Computed values

Crystal & Space group & Method & Result & experiment \\
\hline
RuLiRb$_{2}$Cl$_{6}$ & P$\bar{3}$m1, No. 164 & r2SCAN+rVV10 & effective mass of conduction electrons within the a–b plane 5.4 m0 & - \\
SrBaS$_{2}$ & P4/nmm, No. 129 & r2SCAN+rVV10 & ⟨V$_{Bader}$⟩(Ba) 26.7 Å3; ⟨V$_{Bader}$⟩(Sr) 19.8 Å3; ⟨V$_{Bader}$⟩(S) 36.9 Å3 & - \\
ZnTiSc$_{2}$O & P4/mmm, No. 123 & DFT (r2SCAN) & ⟨V$_{Bader}$⟩(Sc) 11.8 Å3; ⟨V$_{Bader}$⟩(Ti) 14.4 Å3; ⟨V$_{Bader}$⟩(Zn) 28.6 Å3; ⟨V$_{Bader}$⟩(O) 11.0 Å3 & - \\
Os$_{2}$BiK$_{3}$O$_{9}$ & P$\bar{3}$m1, No. 164 & DFT (r2SCAN) & intraband plasma frequency 2.18 eV; RMS Fermi velocity 2.65 ×10⁵ m/s; λ × ρ$_{0}$ 30.3 ×10⁻¹⁶ Ω m²; minimum plasma energy ħω_p 0.56 eV; maximum plasma frequency 2.64 eV; resistivity × MFP along the best axis 20.7 ×10⁻¹⁶ Ω m² & - \\
ThBiNTe$_{2}$ & P4/nmm, No. 129 & hybrid DFT (HSE06) & computed smallest direct gap 0.87 eV; computed band gap with SOC 0.00 eV & - \\
K2Li14Zr3O14 & Immm & DFT (r2SCAN) & average electron effective mass 1.10 m0 & - \\
Rh$_{5}$ZrSc$_{4}$ & P4/mmm, No. 123 & DFT (r2SCAN) & volume-specific absorption cross-section σ$_{abs}$/V of a small sphere in H₂O (400–700 nm) 20 μm²/μm³; volume-specific absorption cross-section σ$_{abs}$/V of a small sphere in H₂O (700–1350 nm) 6.5 μm²/μm³ & - \\
InPt$_{9}$Sb$_{2}$ & P4/mmm, No. 123 & DFT (r2SCAN) & ⟨ε$_{2}$^inter⟩ (800–2500 nm) 19 & - \\
Fe2MoAl & P4/mmm & DFT (r2SCAN) & E$_{form}$ -0.04 eV/atom & - \\
Sm4O4Se3 & Amm2 & DFT (r2SCAN) & shear modulus of elasticity 35.6 GPa; modulus of elasticity 94.7 GPa; Poisson ratio (ν) 0.33; mass per unit volume 7.09 g/cm3; bulk modulus B 91.4 GPa; elastic anisotropy (universal index) 4.1 & Sm4O4Se3 (phase not stated): density = 7.08 g/cm³ (directly measured density) \\
lithium monophosphide & P2$_{1}$2$_{1}$2$_{1}$, No. 19 & DFT (r2SCAN) & energy above the hull (EAH) 7 meV atom⁻¹; atomization energy per atom 3.09 eV/atom; mass per unit volume 1.97 g/cm3 & LiP (LiAs type, P21/c): density = 2.022 g/cm³ (single crystal, X-ray density, X-ray diffraction) \\
SrBaSi & Pnma, No. 62 & DFT (r2SCAN) & m$_{h}$* (∥ b) 0.098 m0; hole mass along the a-axis 0.96 m0; hole eff. mass (c direction) 1.5 m0 & - \\
IrNb$_{6}$Ta & Cmmm, No. 65 & DFT (r2SCAN) & V/N 17.3 Å³/atom & - \\
Au$_{2}$Mg$_{2}$Ba$_{7}$ & Cmmm, No. 65 & DFT (r2SCAN) & Fermi-level DOS including spin-orbit effects 0.99 per eV per atom & - \\
NbNi6Ge & P-6m2 & DFT (r2SCAN) & occupation n_4d per Nb atom 4.4; band center ε_4d − E$_{F}$ of occupied Nb states -3.54 eV; occupation n_3d per Ni atom 8.9; band center ε_3d − E$_{F}$ of occupied Ni states -2.26 eV; occupation n_4s per Ge atom 1.4; band center ε_4s − E$_{F}$ of occupied Ge states -10.21 eV & - \\
CoFeZrSc & P4mm, No. 99 & DFT (r2SCAN) & ε″ (interband, 0.5 eV) 19; ε″ (interband, 0.75 eV) 26; ε″ (interband, 1 eV) 32; ε″ (interband, 1.25 eV) 32; ε″ (interband, 1.5 eV) 30; ε″ (interband, 2 eV) 19 & - \\
Ta2NbV & P4/mmm & DFT (r2SCAN) & orbital-resolved DOS at E$_{F}$ for Ta 5d (eV⁻¹ per Ta atom) 1.00; orbital-resolved DOS at E$_{F}$ for Nb 4d (eV⁻¹ per Nb atom) 0.98; orbital-resolved DOS at E$_{F}$ for V 3d (eV⁻¹ per V atom) 1.25 & - \\
TiHf$_{2}$B$_{2}$ & Immm, No. 71 & DFT (r2SCAN) & ε″ (interband, 3 eV) 13; ε″ (interband, 5 eV) 7.9 & - \\
cesium neptunyl(VI) tetrachloride & I4/mmm, No. 139 & r2SCAN+rVV10 & μ$_{0M}$ 0.044 T & - \\
SnMn$_{2}$ZnO$_{6}$ & R3, No. 146 & hybrid DFT (HSE06) & magnitude of the largest Mn magnetic moment within atomic spheres 4.09 Bohr magnetons & - \\
PuAcK$_{2}$Se$_{4}$ & P2/m, No. 10 & r2SCAN+rVV10 & effective density of states in the valence band at 300 K 9.3e+19 cm^-3; energy separation to the next valence band of the same spin 0.02 eV; energy distance to the opposite-spin VBM 1.11 eV & - \\
BiAuMg$_{4}$ & P4/mmm, No. 123 & DFT (r2SCAN) & ε″ (interband, 0.5 eV) 20; ε″ (interband, 0.75 eV) 17; ε″ (interband, 1 eV) 18; ε″ (interband, 1.25 eV) 18; ε″ (interband, 1.5 eV) 11; ε″ (interband, 2 eV) 8.8 & - \\
ZnZr$_{4}$Sb & P4/mcc, No. 124 & DFT (r2SCAN) & R(450 nm) 47 %; R(550 nm) 55 %; R(633 nm) 53 %; R(650 nm) 53 % & - \\
CuAu & C2/m & DFT (r2SCAN) & E$_{form}$ -0.04 eV/atom & CuAu (phase not stated): formation enthalpy = -4.46 kcal/mol (298.15 K) \\